compound, symmetry, functional, mean electron effective mass [electron masses]
K3Ag3AsP, #160, DFT-LDA, 0.22
CsLaTe2, #166, DFT (PBEsol), 0.50